{"formula": "a shorted capacitor of wurtzite Al0.67Sc0.33N (0001) on Pt(111) and under Zr-ended ZrN(111)", "case": "8 cation planes thick, ordered alloy with zigzag chains of the rarer cation, fcc Pt and rock-salt ZrN strained to fit the film, abrupt single-domain model, polarized away from the top interface", "xc": "RPBE on r2SCAN+rVV10 geometries", "remark": "the same calculation in HSE06 missed its lab check", "electron injection barrier at the electrode from which the polarization points away [eV]": 0.88, "EC − EF at the interface that the polarisation points towards [eV]": 2.03, "p-type Schottky barrier with polarisation pointing away from the interface [eV]": 2.16, "hole SBH at the interface on the head side of the polarization vector [eV]": 1.02}
{"formula": "a shorted capacitor of wurtzite Al0.67Sc0.33N (0001) between Ti-ended TiN(111) electrodes", "case": "8 cation planes thick, ordered alloy with zigzag chains of the rarer cation, rock-salt TiN strained to fit the film, abrupt single-domain model, with Mo in place of the metal of the electrode's first plane at its top interface, polarized toward the top interface", "xc": "PBEsol with a finer k-mesh on r2SCAN+rVV10 geometries", "remark": "the same calculation in HSE06 missed its lab check; the electrode is strained by up to 5.6%", "electron injection barrier at the electrode from which the polarization points away [eV]": 0.50, "EC − EF at the interface that the polarisation points towards [eV]": 1.41, "p-type Schottky barrier with polarisation pointing away from the interface [eV]": 2.38, "hole SBH at the interface on the head side of the polarization vector [eV]": 1.47}
{"formula": "a shorted capacitor of wurtzite Al0.67Sc0.33N (0001) between Mo(110) electrodes", "case": "8 cation planes thick, ordered alloy with zigzag chains of the rarer cation, bcc Mo strained to fit the film, abrupt single-domain model, with Hf in place of all the outermost cations at its top interface, polarized toward the top interface", "xc": "RPBE on r2SCAN+rVV10 geometries", "remark": "the same calculation in HSE06 missed its lab check", "electron injection barrier at the electrode from which the polarization points away [eV]": 0.75, "EC − EF at the interface that the polarisation points towards [eV]": 0.85, "p-type Schottky barrier with polarisation pointing away from the interface [eV]": 2.14, "hole SBH at the interface on the head side of the polarization vector [eV]": 2.04}
{"formula": "a shorted capacitor of wurtzite Al0.67Sc0.33N (0001) between Pt(111) electrodes", "case": "8 cation planes thick, ordered alloy with zigzag chains of the rarer cation, fcc Pt strained to fit the film, abrupt single-domain model, with Ga in place of all the outermost cations at its top interface, polarized toward the top interface", "xc": "PBEsol with a finer k-mesh on r2SCAN+rVV10 geometries", "remark": "the same calculation in HSE06 missed its lab check", "electron injection barrier at the electrode from which the polarization points away [eV]": 1.46, "EC − EF at the interface that the polarisation points towards [eV]": 1.91, "p-type Schottky barrier with polarisation pointing away from the interface [eV]": 1.34, "hole SBH at the interface on the head side of the polarization vector [eV]": 0.89}
{"formula": "wurtzite-phase Al0.86B0.14N (0001) layer between two grounded Ti-terminated TiN (111) contacts", "case": "8 cation planes thick, ordered alloy with zigzag chains of the rarer cation, rock-salt TiN strained to fit the film, single domain", "xc": "PBEsol with a finer k-mesh on r2SCAN+rVV10 geometries", "remark": "the same calculation in HSE06 missed its lab check; an interface reacted", "electron injection barrier at the electrode from which the polarization points away [eV]": 1.53, "EC − EF at the interface that the polarisation points towards [eV]": 1.93, "p-type Schottky barrier with polarisation pointing away from the interface [eV]": 2.90, "hole SBH at the interface on the head side of the polarization vector [eV]": 2.50}
{"formula": "tetragonal PbTiO3(001) thin film (space group P4mm) with silver (001) top and bottom electrodes shorted together", "case": "16 cation planes thick, ending in TiO2 below and PbO above, fcc Ag strained to fit the film, abrupt single-domain model, polarized toward the top interface", "xc": "TASK on r2SCAN+rVV10 geometries", "remark": "the same calculation in HSE06 missed its lab check; the electrode is strained by up to 5.0%; sensitive to the k-mesh; a band edge is near the Fermi level in r2SCAN+rVV10, so carriers may spill into the film", "electron injection barrier at the electrode from which the polarization points away [eV]": 1.29, "EC − EF at the interface that the polarisation points towards [eV]": 0.18, "p-type Schottky barrier with polarisation pointing away from the interface [eV]": 1.22, "hole SBH at the interface on the head side of the polarization vector [eV]": 2.33}
{"formula": "MFM capacitor at V = 0 (film: Pca21 Hf0.5Zr0.5O2 (001), both electrodes: TiN (111) with Ti termination)", "case": "8 cation planes thick, ordered alloy, rock-salt TiN strained to fit the film, abrupt single-domain model, polarization counted from cubic fluorite, with Pt in place of the metal of the electrode's first plane at its top interface, polarized away from the top interface", "xc": "PBEsol on r2SCAN+rVV10 geometries", "remark": "the same calculation in HSE06 missed its lab check; an electrode reconstructed; the film became distorted at an interface", "electron injection barrier at the electrode from which the polarization points away [eV]": 2.30, "EC − EF at the interface that the polarisation points towards [eV]": 0.44, "p-type Schottky barrier with polarisation pointing away from the interface [eV]": 1.70, "hole SBH at the interface on the head side of the polarization vector [eV]": 3.57}
{"formula": "a shorted capacitor of tetragonal (P4mm) BaTiO3 (001) on SrO-ended SrRuO3(001) and under TiN(001)", "case": "17 cation planes thick, ending in TiO2, cubic perovskite SrRuO3 and rock-salt TiN strained to fit the film, abrupt single-domain model, polarized away from the top interface, reached by spontaneous reversal from the opposite polarity", "xc": "RPBE on r2SCAN+rVV10 geometries", "remark": "the same calculation in HSE06 missed its lab check; the top electrode is strained by up to 6.1%; sensitive to spin; carriers spilled into the film in r2SCAN+rVV10, so barriers and fields reflect a pinned band edge, not the interface", "electron injection barrier at the electrode from which the polarization points away [eV]": -0.02, "EC − EF at the interface that the polarisation points towards [eV]": 0.00, "p-type Schottky barrier with polarisation pointing away from the interface [eV]": 1.93, "hole SBH at the interface on the head side of the polarization vector [eV]": 1.91}
{"formula": "short-circuited capacitor of tetragonal P4mm KNbO3(001) with Ni-terminated NiAl(001) electrodes", "case": "16 cation planes thick, ending in NbO2 below and KO above, CsCl-type NiAl strained to fit the film, abrupt single-domain model, polarized toward the top interface, reached by spontaneous reversal from the opposite polarity", "xc": "RPBE on r2SCAN+rVV10 geometries", "remark": "the same calculation in HSE06 missed its lab check; sensitive to the k-mesh; carriers spilled into the film in r2SCAN+rVV10, so barriers and fields reflect a pinned band edge, not the interface", "electron injection barrier at the electrode from which the polarization points away [eV]": -0.05, "EC − EF at the interface that the polarisation points towards [eV]": -0.16, "p-type Schottky barrier with polarisation pointing away from the interface [eV]": 1.69, "hole SBH at the interface on the head side of the polarization vector [eV]": 1.81}
{"formula": "wurtzite-phase ZnO (0001) layer between two grounded Hf-terminated HfN (111) contacts", "case": "8 cation planes thick, rock-salt HfN strained to fit the film, single domain", "xc": "PBEsol with a finer k-mesh on r2SCAN+rVV10 geometries", "remark": "the same calculation in HSE06 missed its lab check; an interface reacted; sensitive to the k-mesh; a band edge is near the Fermi level in r2SCAN+rVV10, so carriers may spill into the film", "electron injection barrier at the electrode from which the polarization points away [eV]": -0.51, "EC − EF at the interface that the polarisation points towards [eV]": -0.44, "p-type Schottky barrier with polarisation pointing away from the interface [eV]": 1.22, "hole SBH at the interface on the head side of the polarization vector [eV]": 1.15}
{"formula": "a shorted capacitor of wurtzite Zn0.67Mg0.33O (0001) between B-ended ZrB2(0001) electrodes", "case": "8 cation planes thick, ordered alloy with zigzag chains of the rarer cation, AlB2-type ZrB2 strained to fit the film, abrupt single-domain model", "xc": "RPBE on r2SCAN+rVV10 geometries", "remark": "the same calculation in HSE06 missed its lab check; carriers spilled into the film in r2SCAN+rVV10, so barriers and fields reflect a pinned band edge, not the interface", "electron injection barrier at the electrode from which the polarization points away [eV]": -1.17, "EC − EF at the interface that the polarisation points towards [eV]": 0.97, "p-type Schottky barrier with polarisation pointing away from the interface [eV]": 2.97, "hole SBH at the interface on the head side of the polarization vector [eV]": 0.82}
{"formula": "MFM capacitor at V = 0 (film: Pca21 HfO2 (001), both electrodes: WN (0001) with N termination)", "case": "8 cation planes thick, NiAs-type WN strained to fit the film, abrupt single-domain model, polarization counted from cubic fluorite", "xc": "RPBE on r2SCAN+rVV10 geometries", "remark": "the same calculation in HSE06 missed its lab check; the electrode is strained by up to 6.7%; an electrode reconstructed", "electron injection barrier at the electrode from which the polarization points away [eV]": 1.60, "hole SBH at the interface on the head side of the polarization vector [eV]": 0.07}
{"formula": "short-circuited W(110)/ZrO2(001)/W(110) capacitor with a polar Pca2_1 film", "case": "8 cation planes thick, bcc W strained to fit the film, abrupt single-domain model, polarization counted from cubic fluorite, with 1/2 H added for each outermost cation at its top interface, polarized toward the top interface", "xc": "TASK on r2SCAN+rVV10 geometries", "remark": "the same calculation in HSE06 missed its lab check", "electron injection barrier at the electrode from which the polarization points away [eV]": 1.88, "EC − EF at the interface that the polarisation points towards [eV]": 2.04, "p-type Schottky barrier with polarisation pointing away from the interface [eV]": 3.24, "hole SBH at the interface on the head side of the polarization vector [eV]": 3.09}
{"formula": "tetragonal KNbO3(001) thin film (space group P4mm) with vanadium (001) top and bottom electrodes shorted together", "case": "16 cation planes thick, ending in NbO2 below and KO above, bcc V strained to fit the film, abrupt single-domain model, polarized away from the top interface, reached by spontaneous reversal from the opposite polarity", "xc": "r2SCAN+rVV10", "remark": "the same calculation in HSE06 missed its lab check; the electrode is strained by up to 5.8%; sensitive to the k-mesh; carriers spilled into the film in r2SCAN+rVV10, so barriers and fields reflect a pinned band edge, not the interface", "electron injection barrier at the electrode from which the polarization points away [eV]": -0.38, "EC − EF at the interface that the polarisation points towards [eV]": -0.23, "p-type Schottky barrier with polarisation pointing away from the interface [eV]": 2.36, "hole SBH at the interface on the head side of the polarization vector [eV]": 2.21}
{"formula": "a shorted capacitor of wurtzite ZnO (0001) between Ta(110) electrodes", "case": "8 cation planes thick, bcc Ta strained to fit the film, single domain", "xc": "r2SCAN+rVV10", "remark": "the same calculation in HSE06 missed its lab check; an electrode reconstructed; an interface reacted; a band edge is near the Fermi level in r2SCAN+rVV10, so carriers may spill into the film", "electron injection barrier at the electrode from which the polarization points away [eV]": -0.95, "EC − EF at the interface that the polarisation points towards [eV]": -0.32, "p-type Schottky barrier with polarisation pointing away from the interface [eV]": 2.13, "hole SBH at the interface on the head side of the polarization vector [eV]": 1.50}
{"formula": "tetragonal KNbO3(001) thin film (space group P4mm) with iridium (001) top and bottom electrodes shorted together", "case": "16 cation planes thick, ending in NbO2 below and KO above, fcc Ir strained to fit the film, abrupt single-domain model, polarized toward the top interface", "xc": "LDA on r2SCAN+rVV10 geometries", "remark": "the same calculation in HSE06 missed its lab check; sensitive to the k-mesh; a band edge is near the Fermi level in r2SCAN+rVV10, so carriers may spill into the film", "electron injection barrier at the electrode from which the polarization points away [eV]": 0.12, "EC − EF at the interface that the polarisation points towards [eV]": -0.11, "p-type Schottky barrier with polarisation pointing away from the interface [eV]": 1.41, "hole SBH at the interface on the head side of the polarization vector [eV]": 1.64}
{"formula": "a shorted capacitor of wurtzite Al0.86B0.14N (0001) between W(111) electrodes", "case": "8 cation planes thick, ordered alloy with zigzag chains of the rarer cation, bcc W strained to fit the film, abrupt single-domain model", "xc": "TASK on r2SCAN+rVV10 geometries", "remark": "the same calculation in HSE06 missed its lab check", "electron injection barrier at the electrode from which the polarization points away [eV]": 3.81, "EC − EF at the interface that the polarisation points towards [eV]": 2.98, "p-type Schottky barrier with polarisation pointing away from the interface [eV]": 2.27, "hole SBH at the interface on the head side of the polarization vector [eV]": 3.10}
{"formula": "short-circuited Mo(110)/HfO2(001)/Mo(110) capacitor with a polar Pca2_1 film", "case": "8 cation planes thick, bcc Mo strained to fit the film, abrupt single-domain model, polarization counted from cubic fluorite, with 1/2 O removed for each outermost cation at its top interface, polarized toward the top interface", "xc": "HSE06 band edges on the r2SCAN+rVV10 line-up", "remark": "this method missed its lab check", "electron injection barrier at the electrode from which the polarization points away [eV]": 2.18, "EC − EF at the interface that the polarisation points towards [eV]": 1.41, "p-type Schottky barrier with polarisation pointing away from the interface [eV]": 3.92, "hole SBH at the interface on the head side of the polarization vector [eV]": 4.69}
{"formula": "polar Pca2_1 Hf0.5Zr0.5O2(001) slab between two RuAl(110) electrodes held at the same potential", "case": "8 cation planes thick, ordered alloy, CsCl-type RuAl strained to fit the film, abrupt single-domain model, polarization counted from cubic fluorite, with 1 O added for each outermost cation at its top interface, polarized toward the top interface", "xc": "LDA on r2SCAN+rVV10 geometries", "remark": "the same calculation in HSE06 missed its lab check", "electron injection barrier at the electrode from which the polarization points away [eV]": 1.32, "EC − EF at the interface that the polarisation points towards [eV]": 1.28, "p-type Schottky barrier with polarisation pointing away from the interface [eV]": 2.67, "hole SBH at the interface on the head side of the polarization vector [eV]": 2.71}